crystal & space group & system & method & remark & substitution energy [eV] \\
\hline
SrMgAu$_{2}$Ga$_{2}$ & P$\bar{3}$m1 & Sn$_{\mathrm{Mg}}$ defect, 1 in every 9 substituted & DFT-LDA & doubtful: it includes the strain energy of another functional's geometry & 1.21 \\
In$_{8}$PAs$_{6}$Sb & Fmm2 & Ge$_{\mathrm{In}}$ defect (next to 2 As, 1 P and 1 Sb), 1 in every 16 substituted & DFT (PBEsol) & doubtful & 0.82 \\
MgScCu$_{2}$ & P4/mmm & Au$_{\mathrm{Cu}}$ defect, 1 in every 16 substituted & DFT (PBEsol) & - & -1.16 \\
HfZr$_{3}$S$_{7}$Se & P3m1 & Sc$_{\mathrm{Zr}}$ defect (site 1 of 3), 1 in every 9 substituted & HSE06+D3(BJ) & doubtful: it includes the strain energy of another functional's geometry & 0.81 \\
monoclinic Y$_{2}$O$_{3}$ & - & Ge$_{\mathrm{O}}$ defect (site 3 of 5), 1 in every 27 substituted & MS0 & doubtful: it includes the strain energy of another functional's geometry & 10.22 \\
InGaNSb & Pmn2$_{1}$ & Si$_{\mathrm{N}}$ defect, 1 in every 8 substituted & r2SCAN+D4 & - & 0.20 \\
VCo2Si3 & R3m & Ir substituting for Co (next to 5 Si and 3 V), 1 in 8 & r2SCAN+rVV10 & - & -0.12 \\
Sc$_{3}$RuAl$_{3}$Sn$_{2}$ & P$\bar{6}$2m & W$_{\mathrm{Sc}}$ defect, 1 in every 9 substituted & r2SCAN+SOC & doubtful: it includes the strain energy of another functional's geometry & 3.56 \\
r-TiAl$_{2}$ & - & W$_{\mathrm{Ti}}$ defect, 1 in every 8 substituted & r2SCAN-L & doubtful: it includes the strain energy of another functional's geometry & 1.31 \\
PtPdCuSn & I$\bar{4}$m2 & Co$_{\mathrm{Pt}}$ defect, 1 in every 8 substituted & r2SCAN meta-GGA & doubtful & 1.34 \\
monoclinic CaGe$_{2}$O$_{5}$ & - & As$_{\mathrm{Ge}}$ defect (6-fold site), 1 in every 8 substituted & DFT (PBEsol) & - & 2.67 \\
LuZn$_{12}$ & C2/m & In$_{\mathrm{Zn}}$ defect (10-fold site), 1 in every 24 substituted & r2SCAN meta-GGA & - & 0.83 \\
TaAu4 & I4/mmm & Nb substituting for Ta, 1 in 5 & r2SCAN+D3(BJ) & - & -0.20 \\
Ga$_{8}$Te$_{3}$Se$_{3}$S$_{2}$ & Cm & Cd$_{\mathrm{Ga}}$ defect (site 4 of 8), 1 in every 16 substituted & r2SCAN+D3(BJ) & - & 0.73 \\
HfZrTaSi$_{6}$ & P2 & W$_{\mathrm{Ta}}$ defect, 1 in every 4 substituted & HSE06 hybrid DFT & doubtful: it includes the strain energy of another functional's geometry & 0.70 \\
benitoite-type BaSi$_{4}$O$_{9}$ & - & W$_{\mathrm{Si}}$ defect (4-fold site), 1 in every 8 substituted & HSE06 hybrid DFT & - & 5.24 \\
orthorhombic SrSnO$_{3}$ & Pnma & P$_{\mathrm{O}}$ defect (5-fold site), 1 in every 24 substituted & DFT (PBEsol) & - & 6.89 \\
ordered Cd$_{0.375}$Zn$_{0.625}$Te & P1 & Cl$_{\mathrm{Te}}$ defect (site 7 of 8), 1 in every 16 substituted & SevenNet-0+D3(BJ) (machine-learned potential) & - & -0.92 \\
Nb$_{5}$B$_{2}$P & Fmmm & As$_{\mathrm{P}}$ defect, 1 in every 4 substituted & r2SCAN+D3(BJ)-ATM+SOC & doubtful: it includes the strain energy of another functional's geometry & 0.83 \\
full-Heusler CrCo$_{2}$Ga & - & Si$_{\mathrm{Ga}}$ defect, 1 in every 8 substituted & r2SCAN meta-GGA & - & -1.15 \\
Ba$_{2}$AuO$_{2}$Br & R$\bar{3}$m & S$_{\mathrm{Br}}$ defect, 1 in every 4 substituted & r2SCAN+D3(BJ)-ATM & - & 2.62 \\
Sc3Ni7P4 & C2/m & Pt substituting for Ni (site 2 of 4), 1 in 14 & HSE06 hybrid DFT & - & -0.09 \\
La$_{2}$MnPt$_{4}$Si$_{3}$ & P$\bar{4}$m2 & Fe$_{\mathrm{Mn}}$ defect, 1 in every 4 substituted & BEEF-vdW & not the ground state; doubtful: it includes the strain energy of another functional's geometry & 0.17 \\
Zr$_{2}$Sn & P6$_{3}$/mmc & Hf$_{\mathrm{Zr}}$ defect (11-fold site), 1 in every 24 substituted & r2SCAN meta-GGA & - & 0.30 \\
Ba$_{2}$VO$_{4}$ & P2$_{1}$/c & Se$_{\mathrm{O}}$ defect (site 3 of 4), 1 in every 16 substituted & r2SCAN meta-GGA & - & 3.00 \\
Ni$_{2}$AgTe$_{3}$ & P$\bar{3}$m1 & S$_{\mathrm{Te}}$ defect, 1 in every 18 substituted & DFT (PBEsol) & - & -0.35 \\
InGa$_{3}$AsSb$_{3}$ & Pm & Ge$_{\mathrm{Sb}}$ defect (site 2 of 3), 1 in every 12 substituted & DFT (PBEsol) & - & 0.29 \\
ScHf5N6 & C2/m & C substituting for N (site 1 of 2), 1 in 18 & r2SCAN meta-GGA & doubtful & 1.15 \\
L12 Pt$_{3}$Ag & Pm$\bar{3}$m & Ir$_{\mathrm{Ag}}$ defect, 1 in every 8 substituted & HSE06 hybrid DFT & - & 0.28 \\
Hg$_{2}$Zn$_{4}$STe$_{5}$ & P1 & In$_{\mathrm{Zn}}$ defect (site 4 of 4), 1 in every 12 substituted & DFT-LDA & doubtful: it includes the strain energy of another functional's geometry & 0.87 \\
NaTl$_{2}$AlF$_{6}$ & Fm$\bar{3}$m & Zn$_{\mathrm{Tl}}$ defect, 1 in every 8 substituted & MS-B86bl & doubtful: it includes the strain energy of another functional's geometry & 2.18 \\
TiNbCSn & P-6m2 & Ga substituting for Sn (next to 6 Nb and 6 Sn), 1 in 8 & r2SCAN meta-GGA & - & -0.71 \\